Relaxed structures from a DFT study of Ru(Me-amd)2(CO)2 adsorbed on Ru(0001) precovered with 10.1 H per nm²

They can include metastable forms and reference structures, such as a clean host or a free molecule. Learned potentials proposed many of the starting structures, and made any amorphous part.

A slab (C10H34N4O2Ru101), relaxed in rev-vdW-DF2 with the first 50 atoms held:
151
Lattice="13.5531 0 0 -6.7765 11.7373 0 0 0 27.5" pbc="T T F"
Ru 0 1.565 6
Ru 2.711 1.565 6
Ru 5.421 1.565 6
Ru 8.132 1.565 6
Ru 10.842 1.565 6
Ru -1.355 3.912 6
Ru 1.355 3.912 6
Ru 4.066 3.912 6
Ru 6.777 3.912 6
Ru 9.487 3.912 6
Ru -2.711 6.26 6
Ru 0 6.26 6
Ru 2.711 6.26 6
Ru 5.421 6.26 6
Ru 8.132 6.26 6
Ru -4.066 8.607 6
Ru -1.355 8.607 6
Ru 1.355 8.607 6
Ru 4.066 8.607 6
Ru 6.776 8.607 6
Ru -5.421 10.955 6
Ru -2.711 10.955 6
Ru 0 10.955 6
Ru 2.711 10.955 6
Ru 5.421 10.955 6
Ru 1.355 0.782 8.138
Ru 4.066 0.782 8.138
Ru 6.777 0.782 8.138
Ru 9.487 0.782 8.138
Ru 12.198 0.782 8.138
Ru 0 3.13 8.138
Ru 2.711 3.13 8.138
Ru 5.421 3.13 8.138
Ru 8.132 3.13 8.138
Ru 10.843 3.13 8.138
Ru -1.355 5.477 8.138
Ru 1.355 5.477 8.138
Ru 4.066 5.477 8.138
Ru 6.777 5.477 8.138
Ru 9.487 5.477 8.138
Ru -2.711 7.825 8.138
Ru 0 7.825 8.138
Ru 2.711 7.825 8.138
Ru 5.421 7.825 8.138
Ru 8.132 7.825 8.138
Ru -4.066 10.172 8.138
Ru -1.355 10.172 8.138
Ru 1.355 10.172 8.138
Ru 4.066 10.172 8.138
Ru 6.777 10.172 8.138
Ru 9.486 3.912 10.248
Ru 4.067 8.616 10.25
Ru 0.001 1.567 10.276
Ru 2.722 1.56 10.259
Ru 5.436 1.563 10.279
Ru 8.138 1.556 10.289
Ru 10.83 1.554 10.268
Ru -1.358 3.914 10.266
Ru 1.357 3.918 10.26
Ru 4.068 3.915 10.253
Ru 6.787 3.907 10.264
Ru -2.707 6.262 10.252
Ru -0.006 6.258 10.261
Ru 2.708 6.26 10.254
Ru 5.43 6.26 10.26
Ru 8.138 6.26 10.253
Ru -4.06 8.604 10.26
Ru -1.354 8.592 10.256
Ru 1.361 8.607 10.27
Ru 6.776 8.606 10.257
Ru -5.427 10.957 10.27
Ru -2.711 10.958 10.255
Ru 0.01 10.967 10.269
Ru 2.693 10.951 10.282
Ru 5.416 10.961 10.251
Ru 4.071 0.774 12.349
Ru 12.205 0.793 12.339
Ru 10.823 3.122 12.345
Ru 1.367 5.491 12.35
Ru 4.066 5.472 12.33
Ru 5.424 7.821 12.308
Ru -1.378 10.199 12.288
Ru 6.784 10.178 12.349
Ru 1.363 0.789 12.39
Ru 6.804 0.751 12.447
Ru 9.484 0.777 12.424
Ru 0.016 3.14 12.378
Ru 2.708 3.135 12.376
Ru 5.409 3.143 12.37
Ru 8.171 3.145 12.355
Ru -1.34 5.483 12.39
Ru 6.76 5.494 12.387
Ru 9.49 5.457 12.383
Ru -2.715 7.82 12.376
Ru 0.046 7.845 12.393
Ru 2.745 7.812 12.354
Ru 8.126 7.84 12.379
Ru 1.312 10.098 12.385
Ru -4.052 10.185 12.386
Ru 4.137 10.17 12.404
H 6.775 2.481 13.332
H 0.014 0.051 13.4
H -1.354 2.371 13.372
H 1.364 2.358 13.437
H 4.083 2.356 13.405
H -0.003 4.736 13.434
H 2.709 4.735 13.418
H 5.425 4.72 13.427
H 8.157 4.695 13.429
H 10.834 4.688 13.417
H -1.35 7.043 13.406
H 9.491 7.032 13.41
H 6.774 7.057 13.426
H -2.805 9.341 13.401
H -5.393 9.38 13.415
H -4.057 11.711 13.439
N 0.552 8.922 14.218
C 4.688 10.058 14.368
H -1.136 10.209 14.389
N 2.713 8.015 14.473
N 9.359 0.61 14.627
N 7.003 0.667 14.609
H 4.917 0.468 14.753
H 11.434 0.886 14.823
H 4.649 7.267 14.77
Ru 2.736 10.155 14.803
C -0.577 9.465 14.989
O 5.694 9.91 15.005
C 1.53 8.381 15.079
H 10.48 2.337 15.201
C 5.75 0.875 15.346
C 8.134 0.862 15.251
C 10.516 1.238 15.306
H 3.351 6.17 15.299
C 3.669 7.225 15.264
H -1.288 8.676 15.28
H 5.545 1.949 15.489
H -0.218 10.016 15.871
H 0.564 6.784 16.089
H 5.751 0.366 16.322
H 3.792 7.625 16.282
H 10.577 0.965 16.369
C 1.086 7.72 16.359
C 8.159 1.457 16.637
H 8.585 2.471 16.571
C 3.038 10.213 16.634
H 0.398 8.34 16.941
H 1.933 7.469 17.002
H 7.164 1.547 17.074
H 8.789 0.88 17.325
O 3.262 10.232 17.781

A slab (H16Ru100), relaxed in rev-vdW-DF2 with the first 50 atoms held:
116
Lattice="13.5531 0 0 -6.7765 11.7373 0 0 0 27.5" pbc="T T F"
Ru 0 1.565 6
Ru 2.711 1.565 6
Ru 5.421 1.565 6
Ru 8.132 1.565 6
Ru 10.842 1.565 6
Ru -1.355 3.912 6
Ru 1.355 3.912 6
Ru 4.066 3.912 6
Ru 6.777 3.912 6
Ru 9.487 3.912 6
Ru -2.711 6.26 6
Ru 0 6.26 6
Ru 2.711 6.26 6
Ru 5.421 6.26 6
Ru 8.132 6.26 6
Ru -4.066 8.607 6
Ru -1.355 8.607 6
Ru 1.355 8.607 6
Ru 4.066 8.607 6
Ru 6.776 8.607 6
Ru -5.421 10.955 6
Ru -2.711 10.955 6
Ru 0 10.955 6
Ru 2.711 10.955 6
Ru 5.421 10.955 6
Ru 1.355 0.782 8.138
Ru 4.066 0.782 8.138
Ru 6.777 0.782 8.138
Ru 9.487 0.782 8.138
Ru 12.198 0.782 8.138
Ru 0 3.13 8.138
Ru 2.711 3.13 8.138
Ru 5.421 3.13 8.138
Ru 8.132 3.13 8.138
Ru 10.843 3.13 8.138
Ru -1.355 5.477 8.138
Ru 1.355 5.477 8.138
Ru 4.066 5.477 8.138
Ru 6.777 5.477 8.138
Ru 9.487 5.477 8.138
Ru -2.711 7.825 8.138
Ru 0 7.825 8.138
Ru 2.711 7.825 8.138
Ru 5.421 7.825 8.138
Ru 8.132 7.825 8.138
Ru -4.066 10.172 8.138
Ru -1.355 10.172 8.138
Ru 1.355 10.172 8.138
Ru 4.066 10.172 8.138
Ru 6.777 10.172 8.138
Ru 0.001 1.565 10.269
Ru 2.712 1.564 10.27
Ru 5.427 1.564 10.264
Ru 8.133 1.56 10.266
Ru 10.841 1.565 10.258
Ru -1.355 3.912 10.268
Ru 1.355 3.911 10.27
Ru 4.068 3.911 10.269
Ru 6.78 3.91 10.267
Ru 9.488 3.914 10.256
Ru -2.709 6.262 10.262
Ru -0.002 6.263 10.264
Ru 2.711 6.26 10.258
Ru 5.424 6.262 10.265
Ru 8.132 6.259 10.26
Ru -4.063 8.606 10.264
Ru -1.351 8.609 10.27
Ru 1.362 8.61 10.261
Ru 4.06 8.61 10.261
Ru 6.775 8.606 10.263
Ru -5.421 10.955 10.268
Ru -2.706 10.952 10.262
Ru 0.009 10.95 10.251
Ru 2.711 10.953 10.27
Ru 5.42 10.953 10.257
Ru 6.788 0.751 12.342
Ru 9.489 0.775 12.327
Ru 0.034 7.845 12.345
Ru 2.712 7.829 12.323
Ru 5.385 7.848 12.345
Ru -1.323 10.194 12.342
Ru 1.359 10.169 12.324
Ru 4.059 10.166 12.325
Ru 1.353 0.783 12.393
Ru 4.089 0.77 12.363
Ru 12.164 0.762 12.362
Ru 0.005 3.127 12.391
Ru 2.71 3.13 12.393
Ru 5.422 3.106 12.392
Ru 8.158 3.098 12.368
Ru 10.822 3.1 12.363
Ru -1.332 5.487 12.391
Ru 1.37 5.51 12.361
Ru 4.055 5.505 12.362
Ru 6.755 5.489 12.393
Ru 9.485 5.458 12.386
Ru -2.688 7.835 12.394
Ru 8.113 7.837 12.39
Ru -4.045 10.187 12.391
Ru 6.745 10.168 12.362
H 1.351 2.347 13.442
H 4.087 2.337 13.434
H 6.809 2.307 13.416
H 12.148 2.319 13.42
H 0 4.719 13.426
H 5.42 4.714 13.418
H 8.14 4.686 13.412
H 10.827 4.685 13.409
H 2.713 4.751 13.428
H 9.484 7.041 13.403
H -1.333 7.058 13.425
H 6.751 7.058 13.422
H -2.685 9.399 13.422
H 8.115 9.384 13.413
H -4.049 11.723 13.433
H 6.723 11.712 13.421
